Relaxed structures from a DFT study of the gas-phase abstraction Cu(P(CH3)3)Cp + Cl → Cu(P(CH2)(CH3)2)Cp + HCl

They can include metastable forms and fragments. Learned potentials proposed many of the starting structures.

The reactants' complex (8 C, 1 Cl, 1 Cu, 14 H and 1 P atoms, doublet), relaxed in ωB97X-D3(BJ):
25
pbc="F F F"
Cu -0.911 -0.272 0.614
C 2.07 0.558 -1.084
H 2.515 0.807 -2.059
H 2.562 -0.34 -0.681
H 2.246 1.387 -0.384
P 0.282 0.255 -1.221
C 0.14 -1.03 -2.49
H 0.608 -1.956 -2.127
H -0.93 -1.223 -2.653
H 0.619 -0.721 -3.432
C -0.367 1.748 -2.017
H -0.225 2.609 -1.348
H -1.445 1.603 -2.171
H 0.134 1.942 -2.978
C 0.347 0.414 2.379
H 1.082 1.218 2.313
C 0.611 -0.987 2.144
H 1.576 -1.414 1.867
C -0.586 -1.699 2.356
H -0.728 -2.775 2.254
C -1.601 -0.749 2.688
H -2.65 -0.977 2.872
C -1.01 0.551 2.733
H -1.529 1.48 2.967
Cl -2.807 -0.428 -0.542
